When the (11$\bar{2}$0) surface of Ca$_2$CuZn$_2$P$_3$ [P6$_3$/mmc, no. 194] (slab: large) is calculated with the study of adsorption in HSE06 (starting from r²SCAN's structures), the HSE06 adsorption energy of CO is -0.76 eV. We ran the study of adsorption in HSE06 (starting from r²SCAN's structures) on the (001) surface of CaHfSi$_2$O$_7$ [C2, no. 5] and found that its HSE06 adsorption energy of CO is -1.21 eV. We ran the study of adsorption in HSE06 (starting from r²SCAN's structures) on the (110) surface of AgCd2GaS4 [Pmn21] and found that its HSE06 adsorption energy of CO is -0.24 eV. We ran the study of adsorption in HSE06 (starting from r²SCAN's structures) on the (311) surface of MoAlGe [F222, no. 22] (remark: on one of two sides that nearly tie) and found that its HSE06 adsorption energy of CO is -2.18 eV. We ran the study of adsorption in HSE06 (starting from r²SCAN's structures) on the (041) surface of Sc$_2$Pt$_5$Ga [Pbam, no. 55] and found that its HSE06 adsorption energy of CO is -1.45 eV. When the (10-12) surface of MgAu2Ga [P63/mmc] is calculated with the study of adsorption in HSE06 (starting from r²SCAN's structures), the HSE06 adsorption energy of CO is -0.40 eV. We ran the study of adsorption in HSE06 (starting from r²SCAN's structures) on the (11-20) surface of La3BeScS7 [P63] and found that its HSE06 adsorption energy of CO is -0.36 eV. When the (010) surface of CdZn2Te3 [Cc] is calculated with the study of adsorption in HSE06 (starting from r²SCAN's structures), the HSE06 adsorption energy of CO is -0.16 eV. When the (001) surface of LuZr$_5$Ge$_4$ [P4/m, no. 83] is calculated with the study of adsorption in HSE06 (starting from r²SCAN's structures), the HSE06 adsorption energy of CO is -4.455 eV. When the (001) surface of AgGaP$_2$Se$_6$ [Pbca, no. 61] is calculated with the study of adsorption in HSE06 (starting from r²SCAN+rVV10's structures), the HSE06 adsorption energy of CO is -0.01 eV. We ran the study of adsorption in HSE06 (starting from r²SCAN's structures) on the (01$\bar{1}$5) surface of palmierite-type Ba$_3$Nb$_2$O$_8$ [R$\bar{3}$m, no. 166] and found that its HSE06 adsorption energy of CO is -0.18 eV. When the (112) surface of MgCdTe$_2$ [P$\bar{4}$m2, no. 115] is calculated with the study of adsorption in HSE06 (starting from r²SCAN+rVV10's structures), the HSE06 adsorption energy of CO is -0.36 eV.